bare AlN(10-10), surface N atom (bonded to 3 Al, and to Hf of the adsorbate; level with the adsorbate-free surface's top heavy atom) beside the adsorbed product of the step Hf(NMe2)4 → Hf(NMe2)3* + NMe2*, coverage 1.08 per nm²; r²SCAN+rVV10 (remark: the product may have lower forms); minimum N–Al bond length: 1.88 angstrom; distance from N to its farthest bonded Al neighbor: 1.90 angstrom; N–Hf bond length to the adsorbate: 2.14 angstrom